According to r2SCAN, ScTi₃V₄W₄B₈C₄ (Pmm2, orthorhombic) has an adhesion energy per unit area on MgO(001) from r2SCAN DFT of 2.23 J/m2.

According to r2SCAN, TiTa₃ (Immm, orthorhombic) (partner: MgO(001)) has an adhesion energy per unit area on MgO(001) from r2SCAN DFT of 0.81 J/m2 and a r2SCAN adhesion-to-cohesion ratio on the (001) surface of MgO of 0.17.

At the r2SCAN level, V₃WB₂ (Amm2, orthorhombic) (partner: MgO(001), face: (0 0 1)) shows an adhesion energy per unit area on MgO(001) from r2SCAN DFT of 2.40 J/m2 and a r2SCAN adhesion-to-cohesion ratio on the (001) surface of MgO of 0.32.

At the r2SCAN level, Hf₉HgSn₂ (P4₂/mmc, tetragonal) shows an adhesion energy per unit area on MgO(001) from r2SCAN DFT of 0.72 J/m2.

At the r2SCAN level, V₅CuB₆ (Amm2, orthorhombic) shows an adhesion energy per unit area on MgO(001) from r2SCAN DFT of 2.42 J/m2 and a r2SCAN adhesion-to-cohesion ratio on the (001) surface of MgO of 0.37.

At the r2SCAN level, Ta3N (C2/m) (partner: MgO(001)) shows an adhesion energy per unit area on MgO(001) from r2SCAN DFT of 1.66 J/m2 and a r2SCAN adhesion-to-cohesion ratio on the (001) surface of MgO of 0.25.

At the r2SCAN level, YHfZr₇Al₃ (P2₁/m, monoclinic) shows an adhesion energy per unit area on MgO(001) from r2SCAN DFT of 1.09 J/m2.